Calculated properties

At the AM05 level, Au6Si2O7 (C2/m) (on the lattice of Ag6Si2O7) shows a calculated band gap of 0.00 eV.
According to PBEsol, SiZr2N (Immm) has a volume of 15.3 Å³ per atom.
At the HSE06 level, tetragonal scheelite BiVO4 (I41/a) shows a formation energy of -2.00 eV per atom.
At the PBEsol level, Mg2Cu4SiGeS6Se2 (Cm) shows a volume of 19.4 Å³ per atom.